Simulation summary

At the evGW0 level, ordered Cd0.8Zn0.2Se (R3m) shows a theoretical band gap of 1.87 eV.
At the GGA-PBEsol level, Mg3Pd4Bi (R-3m) shows a theoretical band gap of 0.00 eV.